Calculated properties

At the HISS level, SnZnScMg (F-43m, #216) shows a DOS within ~0.2 eV of EF of 0.565 states/eV per atom and an average electron speed at the Fermi level of 6.778 10⁵ m/s.

According to OFR2, Zr3MgN (Pmmm, #47) (pressurized to 12 GPa) has a DOS within ~0.2 eV of EF of 0.596 states/eV per atom.

According to DFT (r2SCAN), NiRu2Hf3 (P4/mmm, #123) has a DOS within ~0.2 eV of EF of 0.645 states/eV per atom, a direction-averaged Drude plasma frequency of 4.608 eV, a basal-plane Drude plasma energy ħω_p of 4.343 eV, an ωp ∥ c of 5.098 eV, a directionally averaged resistivity–mean free path product of 10.97 10⁻¹⁶ Ω m² and an ab-plane ρ × λ of 13.02 10⁻¹⁶ Ω m².

At the DFT (r2SCAN) level, Al2NbTi3 (P-3m1, #164) shows a DOS within ~0.2 eV of EF of 0.957 states/eV per atom.

At the DFT (LDA) level, AlLu3 (Pm-3m, #221) (fixed La3Al cell) shows a DOS within ~0.2 eV of EF of 0.967 states/eV per atom and an average electron speed at the Fermi level of 3.588 10⁵ m/s.

According to DFT (PBEsol), HfRu2Ge2 (I4/mmm, #139) has a DOS within ~0.2 eV of EF of 0.374 states/eV per atom, a GH of 55.02 GPa, an aggregate Young's modulus Y (VRH) of 150.5 GPa, a C11 of 247.7 GPa, a C12 of 162.9 GPa and a C13 of 146.3 GPa.

At the r2SCAN+D3(BJ) level, LaTi2Si2N (I4/mmm) (on the lattice of LaRu2Si2N) shows a DOS within ~0.2 eV of EF of 0.979 states/eV per atom.

At the DFT (PBEsol) level, SnAgZnBaGe (Imm2, #44) shows a DOS within ~0.2 eV of EF of 0.308 states/eV per atom.

At the hybrid DFT (HSE06) level, TlAgSe2 (R-3m, #166) ((11-20) plane strained biaxially by -1.2%) (remark: doubtful: the cells may differ in a second way, such as a distortion that only some of them made, so their differences needn't come from the stated change) shows a DOS within ~0.2 eV of EF of 0.140 states/eV per atom, a strain-induced change in total energy of -8.016 meV atom⁻¹ and an average in-plane normal stress (+ tensile, − compressive) of -1.264 GPa.

According to DFT (r2SCAN), SnPdZr (P63mc, #186) has a DOS within ~0.2 eV of EF of 0.246 states/eV per atom, a basal-plane Drude plasma energy ħω_p of 1.895 eV, a directionally averaged resistivity–mean free path product of 65.81 10⁻¹⁶ Ω m² and an ab-plane ρ × λ of 63.08 10⁻¹⁶ Ω m².

At the DFT (r2SCAN) level, In3SbP2As2 (Amm2, #38) shows a DOS within ~0.2 eV of EF of 0.226 states/eV per atom.

At the SCAN level, TiNbN2 (Pmma) shows a DOS within ~0.2 eV of EF of 0.476 states/eV per atom.